TaNbIr6 in P-6m2, +1.5% biaxial strain in the (0001) plane by r²SCAN → electronic DOS in a window of about ±0.2 eV centered on the Fermi energy 0.350 states/eV per atom, strain energy Es 14.38 meV atom⁻¹, mean in-plane stress (negative in compression) 9.904 GPa